AlN(10-10), with one OH on each top Al and one H on each top N, W atom (bonded to 6 F, and to O of the surface) of intact adsorbed WF6, coverage 1.08 per nm²
functional: r2SCAN+rVV10
remark: the surface is metastable, as it has a lower form; partly dissociated, with a bond stretched by over 18%; at best metastable, as a reacted form is lower; a bond of the surface opens
shortest W–F bond length: 1.85 Å
W-F bond length (max): 2.19 Å
bond length between adsorbate W and surface O: 1.81 Å
z coordinate relative to the highest non-hydrogen atom of the slab without adsorbate: 1.5 Å